Simulation summary

| compound | space group | case | theory | remark | Voronoi atomic spin population ρ [electrons] |
|---|---|---|---|---|---|
| diamond cubic Si | Fd-3m | As on Si's site next to Zn on Si's site, charge +1, spin 1, about C3v symmetry, nucleus: Si with 3 Si at 2.33 to 2.35 Å and 1 Zn at 2.44 Å, 2.44 Å from the atom with the most spin, mean of 3 alike | PBEsol on HSE06 geometries | the ground state is unsure; probably depends on the cell's size | 0.134 |
| 4H-SiC | - | C-site B (B(C)), 4H polytype, charge 0, spin 1/2, on the quasi-cubic site of C, about C1 symmetry, nucleus: Si with 3 C at 1.87 to 1.90 Å and 1 B at 1.99 Å, 1.99 Å from the atom with the most spin | r2SCAN on HSE06 geometries | - | 0.077 |